DFT results

With r²SCAN, we obtain for Rh9Nb2Ti (P4/mmm) a Re(ε) at 633 nm of 2.9 and an imaginary part of the dielectric function at 633 nm of 44.

With r²SCAN, we obtain for GaZnFe2 (P4/mmm) a Re(ε) at 633 nm of 5.3 and an imaginary part of the dielectric function at 633 nm of 19.